Simulation summary

crystal  space group  case  functional  remark  result
CaSc2ZrO6  R-3  -  HSE06  -  volume 14.1 Å³ per atom
trigonal lutetium indium gallium nitride LuIn₆GaN₈  No. 156  -  r2SCAN+SOC  doubtful: it includes the strain energy of another functional's geometry  energy of formation -0.34 eV per atom
monoclinic cesium lanthanum bismuth selenide Cs₂LaBiSe₄  No. 10  -  r2SCAN  without LO-TO splitting  top optical phonon 161 cm⁻¹
trigonal strontium tin germanide SrSn₂Ge₂  No. 164  -  r2SCAN  -  resistivity times mean free path, ρλ (along c) 127.0 10⁻¹⁶ Ω m²
rhombohedral LaCu₃ intermetallic  No. 166  cell parameters taken from SrCu₃  PBEsol  -  resistivity at 300 K 38.2 μΩ cm
orthorhombic ZrTi₂Nb₆ intermetallic  No. 69  -  AM05  -  density of states within about 0.4 eV of the Fermi level 1.535 states/eV per atom
Ti2Nb2CN3  P4mm  -  r2SCAN  -  volume 10.3 Å³ per atom
rhombohedral magnesium silver fluoride MgAgF₃  No. 148  -  r2SCAN  -  static permittivity 6.6
trigonal Ga₂Al₄N₅P  No. 156  biaxially strained by +2.25% in the (112̄0) plane, cell otherwise fixed  r2SCAN+rVV10  -  calculated band gap 0.00 eV
cubic Ba₂AlTaO₆ (barium aluminum tantalate)  No. 225  -  r2SCAN+D3(BJ)-ATM  -  lowest optical phonon at the zone centre (negative if imaginary) 142.2 cm⁻¹; mean electronic relative permittivity 4.317; long-wavelength refractive index (mean over directions) 2.078; birefringence (extraordinary less ordinary index) 0.000
tetragonal strontium cadmium sulfide Sr₄CdS₅  No. 139  -  r2SCAN+D4  -  mean electron mass 0.37 electron masses
tetragonal AgCuCdSiSe₄  No. 82  -  HSE06  -  energy of formation -0.50 eV per atom
Mg2Zn2SSe3  R3m  -  HISS+SOC  -  volume 23.5 Å³ per atom
CuNb2Sb3  P-4m2  -  PET-OMat-S (machine-learned potential)  -  elastic constant C44 73.38 GPa; Poisson's ratio (Hill average) 0.269; longitudinal speed of sound in a polycrystal 4.778 km/s; transverse speed of sound in a polycrystal 2.687 km/s; elastic Debye temperature 327.1 K
tetragonal silver aluminum tin telluride AgAlSnTe₄  No. 82  -  BEEF-vdW  -  mean electron mass 0.41 electron masses
Pd2AuIn  P4/mmm  -  PBEsol  -  energy of formation -0.46 eV per atom
α-oxygen  No. 12  pressurized to 1.5 GPa  rVV10  doubtful  lattice constant b 4.986 Å; mean distance to the nearest neighbour 1.226 Å; shortest distance from O to its first shell of neighbours 1.226 Å; longest distance from O to its first shell of neighbours 1.226 Å; change in volume -14.67 %
monoclinic Ag₂HgSiS₃Te  No. 8  -  HSE06  -  lattice constant a 8.251 Å; lattice constant b 8.031 Å; lattice constant c 7.156 Å; density 5.633 g/cm³; mean distance to the nearest neighbour 2.345 Å; β of the conventional cell 123.8 °
tetragonal gallium aluminum nitride GaAl₂N₃  No. 129  (110) biaxial strain, ε = -1.2%  r2SCAN  -  lattice constant a 2.896 Å; lattice constant c 12.19 Å; density 5.384 g/cm³; mean distance to the nearest neighbour 1.992 Å; shortest distance from Al to its first shell of neighbours 1.973 Å; longest distance from Al to its first shell of neighbours 2.071 Å
tetragonal lithium magnesium thallium fluoride LiMgTlF₄  No. 107  -  r2SCAN  -  hole mass (harmonic mean over directions) 1.270 m_e
cubic MgZrNi₄ intermetallic  No. 216  -  rMS-RPBEl  -  density of states within about 0.2 eV of the Fermi level 0.613 states/eV per atom
triclinic magnesium zinc cadmium selenide MgZnCdSe₃  No. 1  -  r2SCAN  -  transverse speed of sound in a polycrystal 2.054 km/s; elastic Debye temperature 232.3 K
Cu2MnSiSe2Te2  Fmm2  -  HSE06  -  largest spin moment on one atom 4.573 μB
trigonal Ru₂NiAl₃ intermetallic  No. 164  pressurized to 7.5 GPa  r2SCAN  without LO-TO splitting  top optical phonon 386 cm⁻¹